| compound | system | functional | shortest Ga–C distance [Å] |
|---|---|---|---|
| gaseous GaCpMe⁻ | singlet, rearranged, anion of: (cyclopentadienyl)(methyl)gallium | ωB97X-D3(BJ) | 2.112 |